Simulation summary

Task: estimate the r2SCANh result for strontium calcium magnesium phosphide (SrCaMgP2) (P3m1, no. 156).
Answer: theoretical smallest valence-to-conduction band separation at the same k-point 2.74 eV and theoretical density 2.73 g/cm³

Q: What does r2SCAN+U give for iron chromium vanadium oxide (FeCrVO7) (P1, no. 1)?
A: The theoretical E_gap is 2.09 eV.

Q: What does r²SCAN give for beryllium indium aluminum sulfide (BeInAlS4) (Pnma, no. 62)?
A: The V/N is 18.6 Å3/atom.

Task: estimate the r²SCAN result for nickel gallium arsenide (Ni4GaAs) (Pmn21, no. 31) (without spin polarization).
Answer: V/N 11.6 Å3/atom